{"compound": "IrPt4Cu9Ga2", "space_group": "Cmmm, No. 65", "method": "r2SCAN+rVV10", "bulk modulus [GPa]": 205}